Calculated properties

Ge3SiO8 [Cmmm]; r2SCAN meta-GGA; mean electron effective mass: 0.31 m_e
ordered Ta<sub>0.25</sub>Nb<sub>0.75</sub>N [Pmm2]; MS2; mean electron effective mass: 0.47 m_e
Bi4SeTe5, sheet, +2% uniaxial strain along a shortest lattice vector; GGA-PBE; mean electron effective mass: 0.10 m_e
Pb2TiSnO6 [Pmm2], +1.5% biaxial strain in the (010) plane; TPSS; mean electron effective mass: 0.63 m_e
SnSi5Ge6 [C2], +2% biaxial strain in the (010) plane; GFN1-xTB (tight binding) (remark: doubtful: the gap is so narrow that the bands may be inverted); mean electron effective mass: 0.38 m_e
LuYSi<sub>2</sub>O<sub>7</sub> [C2/m], (100) plane strained biaxially by -1.5%, remaining dimensions unchanged; r2SCAN meta-GGA; mean electron effective mass: 0.51 m_e
Hf<sub>2</sub>PbBaO<sub>6</sub> [Pmm2]; GGA-PBEsol; mean electron effective mass: 0.94 m_e
K<sub>2</sub>SbNbO<sub>6</sub> [P4/mmm]; GGA-PBEsol; mean electron effective mass: 0.23 m_e
BaO (baria) [P4/nmm], lattice parameters set to PbO values; r2SCAN meta-GGA; mean electron effective mass: 0.49 m_e; vs experiment: unstrained BaO (phase not stated): electron mass 0.86 m_e (500 to 700 K, polaron, Hall mobility)
Mo<sub>2</sub>W<sub>2</sub>S<sub>7</sub>Se [Pm], under biaxial strain of -1.5% in the (001) plane; PBE+D3(BJ) (remark: doubtful); mean electron effective mass: 0.59 m_e
15R-SiC [R3m], +1% biaxial strain in the (0001) plane, other dimensions held; BLYP+D3(BJ); mean electron effective mass: 0.37 m_e; vs experiment: unstrained SiC (15R, R3m): electron mass 1 m_e
Bi2RuTiO6 [R-3]; GGA-PBEsol (remark: doubtful: the gap is so narrow that the bands may be inverted); mean electron effective mass: 0.26 m_e
AlGaO<sub>3</sub> [R3], under biaxial strain of +2.25% in the (0001) plane; GLLB-SC; mean electron effective mass: 0.36 m_e
Li<sub>8</sub>GeO<sub>6</sub> [P6<sub>3</sub>cm], +1% axial strain in the [1-100] direction; GGA-PBEsol; mean electron effective mass: 0.61 m_e
MgCdTi2O6 [R3], +2.4% uniaxial strain along [1-100]; GGA-PBE (remark: doubtful); mean electron effective mass: 2.56 m_e
BaAlSiH [P3m1], +1% biaxial strain in the (0001) plane; DFT-LDA; mean electron effective mass: 0.25 m_e
Sn<sub>3</sub>SSe<sub>5</sub> [P3m1]; rev-vdW-DF2; mean electron effective mass: 0.28 m_e
Al<sub>2</sub>ScInN<sub>4</sub> [P3m1]; revPBE; mean electron effective mass: 0.29 m_e
Y<sub>3</sub>GaN<sub>4</sub> [P-43m]; r2SCAN meta-GGA; mean electron effective mass: 0.28 m_e
Mg2SiO4 [Fd-3m], -3% biaxial strain in the (001) plane; GGA-PBE; mean electron effective mass: 0.40 m_e
Ge<sub>4</sub>SSe<sub>2</sub>Te [Pm]; GGA-PBEsol (remark: doubtful); mean electron effective mass: 0.22 m_e
thortveitite-type indium digermanate [C2/m], +1% axial strain in the [010] direction; rev-vdW-DF2; mean electron effective mass: 0.23 m_e
ordered Ga<sub>0.25</sub>Al<sub>0.75</sub>N [Cm], under biaxial strain of -0.5% in the (001) plane; GGA-PBE; mean electron effective mass: 0.28 m_e
MoWS<sub>2</sub>Se<sub>2</sub> [Pm], under biaxial strain of -1.5% in the (001) plane; PBE+D3(BJ) (remark: doubtful); mean electron effective mass: 0.50 m_e
NbTaLi<sub>2</sub>O<sub>6</sub> [R3], (11-20) plane strained biaxially by -2.25%, remaining dimensions unchanged; vdW-DF-cx (remark: doubtful); mean electron effective mass: 1.10 m_e
Ga<sub>2</sub>InBN<sub>4</sub> [Cm], pressure: 20 GPa; GGA-PBEsol; mean electron effective mass: 0.26 m_e
rock salt sodium hydride; r2SCAN meta-GGA; mean electron effective mass: 0.48 m_e
Pb<sub>2</sub>ZrTiO<sub>6</sub> (lead zirconate titanate 50/50) [I4mm], (001) plane strained biaxially by +2%, remaining dimensions unchanged; GGA-PBEsol (remark: doubtful); mean electron effective mass: 0.90 m_e
NbPb<sub>2</sub>ScO<sub>6</sub> [Pmm2], under biaxial strain of -3% in the (010) plane; GGA-PBE (remark: doubtful); mean electron effective mass: 1.06 m_e
ScAlO3 [R32], +1.2% uniaxial strain along [0001]; optB88-vdW; mean electron effective mass: 1.82 m_e
CsH<sub>2</sub>SbO<sub>4</sub> [P2<sub>1</sub>], under biaxial strain of -0.75% in the (001) plane; GGA-PBE; mean electron effective mass: 0.63 m_e
Ga<sub>5</sub>P<sub>2</sub>As<sub>2</sub>Sb [I-4m2]; GGA-PBEsol; mean electron effective mass: 0.05 m_e